| Crystal | Space group | Case | Functional | Remark | γ_surf [J/m²] |
|---|---|---|---|---|---|
| CuPt-ordered Ga0.5Al0.5As(11-20) slab | - | thickness t = 10.2 Å | DFT (PBEsol) | doubtful: it includes the strain energy of another functional's geometry | 0.75 |
| Sc2GaN3(001) slab | I4/mmm | thickness t = 6.6 Å | DFT (PBEsol) | - | 1.09 |
| Zr4CN(010) slab | Cmmm | thickness t = 11.5 Å | DFT (PBE) | doubtful: it includes the strain energy of another functional's geometry | 1.87 |
| CsCl-type CsI(110) slab | Pm-3m | thickness t = 9.6 Å | r2SCAN meta-GGA | doubtful: it includes the strain energy of another functional's geometry | 0.13 |